DFT results

According to ωB97X-D3(BJ), the gas-phase oxidative addition Ru(C2H5)Cp(CO) + CH3OH → RuH(C2H5)(CH3O)Cp(CO) (remark: a species has a lower, rearranged form; the path may end in a higher isomer of the product) has a ΔZPE_rxn of 1.8 kJ/mol.